Cu(111) (clean surface), reaction [C6H6N]* + Hf(MeCp)2Me(OMe) → Me* + [C6H6N]Hf(MeCp)2(OMe) (Hf(MeCp)2Me(OMe) = methoxo(methyl)bis(methylcyclopentadienyl)hafnium) at a full inhibitor layer of aniline (bound by aniline → C6H6N* + ½ H2; 5.4 per nm²), surface cell area 1.48 nm² by rev-vdW-DF2//r2SCAN+rVV10 (remark: not checked against measurements; a surface atom is drawn up, over an unknown barrier; an inhibitor lifts off the surface, over an unknown barrier; from a constrained structure, not a true saddle; its electronic state is in doubt) → TS energy relative to separated reactants 2.05 eV, activation energy from the adsorbed state 2.60 eV
the gas-phase abstraction Ru(CH2CHCHCH2)(PhEt) + OH → Ru(cyclo[C(CHCH3)CHCHCHCHCH])(CH2CHCHCH2) + H2O, PhEt: ethylbenzene by PBE0-D3(BJ)//ωB97X-D3(BJ) (remark: the same calculation in ωB97M-V missed its lab check on transition metals' reaction enthalpies) → heat of reaction ΔH at 298 K -120.2 kJ/mol